AlN (P63mc, no. 186), substitutional Sn on the Al site at a pure-screw threading dislocation (b = c), [0001] Burgers vector, [0001] line, energetically preferred core among those found, defect–defect distance along the line 10.0 Å | r2SCAN meta-GGA | shortest bond length of Sn at the dislocation core in the +1 charge state 2.18 Å | net atomic charge of Sn at the dislocation core from Löwdin population analysis, charge state +1 1.44 e | separation between the most favourable binding site and the centre of the dislocation core in charge state +1 1.9 Å | percentage excess in Voronoi volume, in the pristine core, at its preferred site in charge state +1 18.8 %
C (Fd-3m), Sn on C's site at the 90° Shockley partial, Burgers vector 1/6⟨112⟩, line along ⟨110⟩, glide plane (111), core structure: glide set, with the double-period reconstruction, one defect per 10.1 Å of line | r2SCAN meta-GGA | nearest-neighbor distance of Sn in bulk, q = 0 1.88 Å | Löwdin charge of Sn in the bulk, charge state 0 1.38 e | relaxation volume in the bulk, charge state 0 17.1 Å3